Simulation summary

At the r2SCAN (VASP, relaxed, arrangements: 3, repeats: 2x1x1, spin orbit: False) level, As migration along the Si⁰–Si²⁺–O path at the Si(001)/SiO₂ interface under -1.2% strain (model A, entry 32, Si–Si distance 2.36 Å, Si–O–Si angle 142°) shows an energy difference for the hop (final minus initial) of 0.190 eV. At the HSE06 (CP2K, on relaxed structures, arrangements: 3) level, the Pb hop at Si(110)/SiO₂ (interface model A, path Si¹⁺-O-Si⁴⁺, across #28, Si-O-Si = 150°) shows an energy difference for the hop (final minus initial) of 0.880 eV. At the HSE06 hybrid DFT level, the O–Sn_Si–O hop of Si at Si(110)/SiO₂ (model A, site 9, Sn at the Si⁴⁺ position, θ(Si–O–Si) = 129°, 177°) shows an energy difference for the hop (final minus initial) of -2.33 eV. At the r2SCAN (VASP, relaxed, arrangements: 3) level, the O–Si(IV)–O hopping pathway for phosphorus at the interface between Si(110) and SiO₂ at an applied strain of +2.4% (structure C, around site 5, Si–O–Si bridges of 129° and 154°) shows an energy difference for the hop (final minus initial) of -0.420 eV.